Simulation summary

Within r²SCAN+rVV10, the reaction Si-OH + HBr → Si-Br + H2O of one molecule with one Si-OH bond in amorphous SiO2 (OH/Si = 1/6, modeled as Si36O75H6) (one site selected for low TS energy, d(Si–O) = 1.62 Å, ∠Si–O–H = 124°, attacked Si with 4 O neighbors, leaving O with 1 H and 1 Si) (remark: not checked against measurements; the glass is a bond-switching model) is found to have an energy of the molecule beside the bond before it reacts (relative to the free gas and the empty glass) of -0.09 eV. Within r²SCAN+rVV10, the reaction Si-Si + CH3OH → Si-OCH3 + H-Si of one molecule with one Si-Si bond in hydrogenated amorphous silicon, with 10% H (modelled as H12Si108) (at one 2.36 Å bond picked as typical, with the attacked Si bonded to 4 Si, and the leaving Si to 4 Si at angles of 88°, 102° and 111° to the bond) (remark: not checked against measurements; a learned potential made the glass; some cells of the glass have a lower form) is found to have an energy of the molecule beside the bond before it reacts (relative to the free gas and the empty glass) of -0.07 eV. The reaction Se-Se + H2O → Se-OH + H-Se of one molecule with one Se-Se bond in amorphous As2Se3 (at one 2.36 Å bond picked for a low product, with the attacked Se bonded to 1 Se and 1 As, and the leaving Se to 1 Se and 1 As at an angle of 108° to the bond) was studied in rev-vdW-DF2 on r²SCAN+rVV10 geometries (remark: not checked against measurements; a learned potential made the glass), where its energy of the molecule beside the bond before it reacts (relative to the free gas and the empty glass) equals -0.48 eV. Within rev-vdW-DF2 on r²SCAN+rVV10 geometries, the reaction P=O + H2 → P(H)-OH of one molecule with one P=O bond in borophosphosilicate glass (BPSG) with 3 B and 2 P atoms per 14 Si atoms (Si28B6P4O75 cell) (for a typical P=O bond of 1.45 Å, d(P–O) = 1.45, 1.57, 1.57, 1.58 Å at the attacked P, doubly bonded O coordinated to 1 P) (remark: not checked against measurements; the glass is a bond-switching model) is found to have an energy of the molecule beside the bond before it reacts (relative to the free gas and the empty glass) of -0.09 eV.